Calculated properties

hydroxylated (1̄11) facet of m-HfO₂ bearing 2.3 terminal and 2.3 bridging OH groups plus 2.3 adsorbed H₂O per nm², O atom (bonded to H and C, and to Hf of the surface) of intact adsorbed EtOH, coverage 0.76 per nm² by HSE06 ΔSCF on r2SCAN+rVV10 geometries (remark: its lab check passed, but had no case like this) → BE(O 1s) relative to E_vac of the surface prior to adsorption (single-line experimental calibration) 538.40 eV, binding energy offset of the oxygen 1s photoemission peak from the substrate's own peak 3.68 eV